Simulation summary

Compound, Symmetry, System, Functional, Remark, Mean phonon-defect scattering rate (2 THz) [ns⁻¹], Mean phonon-defect scattering rate (3 THz) [ns⁻¹], Mean phonon-defect scattering rate (4 THz) [ns⁻¹], Mean phonon-defect scattering rate (6 THz) [ns⁻¹], Mean phonon-defect scattering rate (8 THz) [ns⁻¹], Mean phonon-defect scattering rate (12 THz) [ns⁻¹]
3C-SiC, F-43m, "Fe on Si's site, neutral, 1e20 defects/cm³", HSE06 (partly with r2SCAN force constants) + T-matrix and Boltzmann transport, "the same calculation in r2SCAN missed its lab check; from a small supercell, whose images affect the defect strongly", 0.10, 0.62, 2.6, 50, 130, 57